DFT results

W monomer on Cu(100) with a quarter of the first-layer atoms replaced by Al | transition-state theory on r²SCAN+rVV10 (remark: not checked against measurements; the adatom is metastable, as it's lower once it enters or rearranges the surface; probably depends on the cell's size; functionals disagree on its spin; the added element's arrangement is assumed; the prefactor is assumed, and may be tenfold off) | exchange frequency per pathway with a surface atom at 25 °C: 9.5e+06 s⁻¹ | exchange frequency per pathway with a surface atom at 100 °C: 1.2e+08 s⁻¹ | exchange frequency per pathway with a surface atom at 250 °C: 2e+09 s⁻¹ | exchange frequency per pathway with a surface atom at 400 °C: 1e+10 s⁻¹